First-principles data

With r²SCAN+rVV10, we obtain for P63/mmc Cr2AlC(0001) on P41212 TeO2(110), fit 2 (remark: this method failed a lab check: work of separation) a W_sep of 3.17 J/m2. With r²SCAN+rVV10, we obtain for a film of rhombohedral BaTiF6(11-20) on rhombohedral BaSnF6(11-20) a W_sep of 0.781 J/m2, a shortest interatomic distance across the interface of 2.69 Å and an interface dipole barrier of 0.0815 eV. With r²SCAN+rVV10, we obtain for a film of hexagonal LaGa2(10-12) on tetragonal Sr2Nb5O9(001) a W_sep of 2.03 J/m2, a shortest interatomic distance across the interface of 2.52 Å and a work function difference (LaGa2 minus Sr2Nb5O9) of -0.247 eV. Calculations on I4/mcm Fe2B(001) on Fd-3m MgSc2S4(100) with r²SCAN+rVV10 (remark: this method failed a lab check: work of separation) yield a W_sep of 1.65 J/m2.